Simulation summary

Zr3IrPd2 (space group Cmmm) | DFT (r2SCAN) | shear modulus: 26.2 GPa | Young's modulus: 74.6 GPa | Poisson ratio: 0.42 | density: 10.2 g/cm³ | hydrostatic bulk modulus: 155 GPa | universal anisotropy index: 1.1
La$_{4}$AlGe (space group F$\bar{4}$3m) | DFT (r2SCAN) | states at the Fermi level per eV per atom of its element (La 5d): 0.99 | states at the Fermi level per eV per atom of its element (La 4f): 0.092 | states at the Fermi level per eV per atom of its element (Al 3p): 0.42 | states at the Fermi level per eV per atom of its element (Ge 4s): 0.016 | states at the Fermi level per eV per atom of its element (Ge 4p): 0.22
Ca$_{8}$Mg$_{2}$Ag (space group C2/m) | DFT (r2SCAN) | volume: 35 Å³ per atom
Li2UI6 (space group No. 163) | r²SCAN+rVV10 | field gradient Vzz (I): 8.35 ×10²¹ V/m² | field gradient's asymmetry (I): 0.13 | quadrupole coupling size (I): 139 MHz | highest NQR line (I): 41.5 MHz
Ca$_{2}$ScNi$_{3}$As$_{4}$ (space group P$\bar{4}$m2) | DFT (r2SCAN) | resistivity times mean free path along worst axis: 95.8 ×10⁻¹⁶ Ω m²
As$_{2}$P (space group C2/m) | r²SCAN+rVV10 | formation energy: 0.1 eV per atom
potassium hexafluorovanadate(V) (KVF$_{6}$) (space group R$\bar{3}$) | DFT (r2SCAN) | mean electron effective mass: 29.00 electron masses
KMn$_{2}$SnBr$_{8}$ (space group P$\bar{3}$) | r²SCAN+U+rVV10 shifted to the HSE06 gap | refractive index at long wavelengths: 2.08 | electronic permittivity: 4.31 | refractive index at 589 nm: 1.98 | birefringence at long wavelengths: 0.086 | birefringence at 589 nm: 0.582 | onset of direct absorption at 1 per μm: 1.49 eV